DFT results

Within GGA-PBEsol, Y4Ag2ZnAl (space group R-3m) is found to have an atomic volume of 22.9 Å^3/atom.
Within r2SCAN meta-GGA, Co3Cu2Al2 (space group R3m) is found to have a density of states within about 0.4 eV of the Fermi energy of 0.606 states/eV per atom, a spin polarisation near the Fermi level of -48.42 % and a largest on-site spin moment of 1.962 Bohr magnetons.
Au_Pd in MgHfPd2 (space group P63/mmc) (1-in-16 replacement) was studied in HSE06 hybrid DFT, where its substitutional energy equals 0.47 eV.
Within GGA-PBEsol, delafossite ScAgO2(11-20) surface (space group R-3m) (slab thickness = 8.0 Å) is found to have a CBM depth below vacuum of 2.55 eV.
PdNi3GeSi(11-20) surface (space group P3m1) (slab thickness = 7.9 Å) was studied in AM05, where its computed energy gap equals 0.00 eV.
ordered Sn0.25Ge0.75Se0.75Te0.25(0 1 0) surface (space group Cm) (slab thickness = 10.1 Å) was studied in HSE06 hybrid DFT, where its computed energy gap equals 1.19 eV.
Mn2ZnGa(1 1 0) surface (space group Fm-3m) (slab thickness = 8.3 Å) was studied in r²SCAN+rVV10, where its density of states within about 0.2 eV of the Fermi energy equals 0.459 states/eV per atom and its largest on-site spin moment equals 4.116 Bohr magnetons.
Within r2SCAN meta-GGA, Mo substituting for Ti in Zr2TiGa2 (space group C2/m) (1 in 7) is found to have a density of states within about 0.4 eV of the Fermi energy of 0.873 states/eV per atom.
Neutral V_Sr in BaSr2O (space group Fd-3m) (32-atom simulation cell, with respect to the elemental phases) was studied in r2SCAN meta-GGA (remark: doubtful), where its defect formation enthalpy ΔH_f equals 0.12 eV.
Within HSE06 hybrid DFT, Sr2HgAsSb(1 0 0) surface (space group Cmc21) (slab thickness = 4.6 Å) is found to have a CBM depth below vacuum of 2.92 eV.
Within HSEsol, TaFeGe (space group P63mc) is found to have a density of states within about 0.2 eV of the Fermi energy of 0.303 states/eV per atom, a spin polarisation near the Fermi level of -18.23 % and a largest on-site spin moment of 2.434 Bohr magnetons.
Within GAM, U3ReO12 (space group Im-3m) is found to have an atomic volume of 17.1 Å^3/atom.
Within GGA-PBEsol, Cd_Pd (next to 7 Au, 3 Cu and 2 Pd) in Pd2Au2Cu (space group C2/m) (Cd doping level: 25%) is found to have a density of states within about 0.4 eV of the Fermi energy of 0.389 states/eV per atom.
Within HISS, ZrAg5 (space group C2/m) is found to have a density of states within about 0.2 eV of the Fermi energy of 0.403 states/eV per atom.
Ni_Fe in D019 Fe3Ge (Ni doping level: 5.56%) was studied in r2SCAN meta-GGA, where its density of states within about 0.4 eV of the Fermi energy equals 0.564 states/eV per atom, its spin polarisation near the Fermi level equals -26.42 %, its net μ_spin per cell equals 43.85 Bohr magnetons and its largest on-site spin moment equals 2.730 Bohr magnetons.
Ac2Cu2O2SeS (space group Imma) was studied in HSE06 hybrid DFT, where its mixing enthalpy with respect to P4/nmm AcCuOS and P4/nmm AcCuOSe equals 0.853 meV per atom.
Sc2AlP3 (space group C222) was studied in GGA-PBEsol, where its formation energy equals -0.74 eV/atom.
TiTaIn2(1 1 0) surface (space group P4/mmm) (slab thickness = 4.1 Å) was studied in SevenNet-0 (machine-learned potential), where its surface energy σ equals 1.19 J m-2.
Within HISS, neutral V_Rb in rubidium calcium chloride (RbCaCl3) (space group R3c) (supercell size: 30 atoms) is found to have a computed maximum gap around the Fermi energy of 7.117 eV, a computed HOMO-LUMO gap of 0.000 eV, a net μ_spin per cell of 1 Bohr magnetons and a largest on-site spin moment of 0.199 Bohr magnetons.
Within r2SCAN meta-GGA, W_Zr in C15 ZrCr2 (space group Fd-3m) (1-in-8 replacement) is found to have a substitutional energy of 0.20 eV.
Neutral V_Ru in Ta2W2Ru (space group I4/mmm) (supercell size: 25 atoms) was studied in MS2, where its density of states within about 0.4 eV of the Fermi energy equals 0.537 states/eV per atom.
The (11-20) face of rubidium hexafluorohafnate (Rb2HfF6) (space group P-3m1) (slab thickness = 9.1 Å) was studied in N12-SX, where its computed direct band gap equals 7.951 eV.
Within r2SCAN meta-GGA, MgLuAlO4(11-20) surface (space group R3m) (slab thickness = 8.4 Å) is found to have a CBM depth below vacuum of 1.69 eV.
Within HSE06 hybrid DFT, Ge_N in magnesium cyanamide (MgCN2) (space group R-3m) (1-in-32 replacement) is found to have a computed maximum gap around the Fermi energy of 1.805 eV, a computed HOMO-LUMO gap of 1.087 eV, a net μ_spin per cell of 1 Bohr magnetons and a largest on-site spin moment of 0.313 Bohr magnetons.
MgBeSi2As2P2 (space group C2) was studied in r2SCAN meta-GGA, where its bulk modulus B_0 equals 81 GPa.
Within r2SCAN meta-GGA, Zn_In (site 4 of 5) in In5AlAs3Sb3 (space group Pm) (1-in-10 replacement) is found to have an a of 7.664 angstrom, a cell length b of 4.337 angstrom, a unit-cell parameter c of 10.84 angstrom, an average distance from the dopant site to its 4 nearest neighbors of 2.557 angstrom and a relative change in volume per atom of -2.217 %.
Within TASK, the (110) surface of Y5P4S (space group I4/m) (12.5 Å film) is found to have a work function φ of 2.68 eV.
A two-dimensional (2D) nanosheet of ordered In0.75Ga0.25Se0.75S0.25 was studied in GGA-PBEsol (remark: doubtful), where its CBM depth below vacuum equals 4.26 eV.
Within HSE06 hybrid DFT, AuCu2NiSn2(1 0 0) surface (space group C2/m) (slab thickness = 19.5 Å) is found to have a work function φ of 4.53 eV.
Pb_P in BaAu2P4 (space group Fddd) (1-in-16 replacement) was studied in r2SCAN meta-GGA, where its substitutional energy equals 1.43 eV.
The (010) surface of ZrTiN2 (space group C2/m) (6.2 Å film) was studied in optB88-vdW, where its work function φ equals 3.44 eV.
Within DFT-LDA, Cl_I (1-fold site) in AgTl2I3 (space group R-3) (1-in-18 replacement) (remark: doubtful: it includes the strain energy of another functional's geometry) is found to have a substitutional energy of -0.23 eV.